Simulation summary

LaTcSi (P4/nmm) was studied in r²SCAN, where its reflectance dip wavelength equals 460 nm and its minimum reflectance of the dip equals 39 %.
Within r²SCAN, LaGaAl3 (I4mm) is found to have a reflectance dip wavelength of 480 nm and a minimum reflectance of the dip of 55 %.
Zr2BCl2 (R-3m) was studied in r²SCAN+rVV10, where its reflectance dip wavelength equals 480 nm and its minimum reflectance of the dip equals 18 %.
Within r²SCAN, Sc2PdZn6 (C2/m) is found to have a reflectance dip wavelength of 420 nm and a minimum reflectance of the dip of 46 %.
Within r²SCAN, BaSrGe3 (Cmcm) is found to have a reflectance dip wavelength of 520 nm and a minimum reflectance of the dip of 37 %.
Co2AlGe (P4/mmm) was studied in r²SCAN, where its reflectance dip wavelength equals 700 nm and its minimum reflectance of the dip equals 38 %.
SrNiRuB2 (I-4m2) was studied in r²SCAN, where its reflectance dip wavelength equals 410 nm and its minimum reflectance of the dip equals 35 %.
Within r²SCAN, Sm2NiGa9Ge2 (P4/nmm) is found to have a reflectance dip wavelength of 420 nm and a minimum reflectance of the dip of 60 %.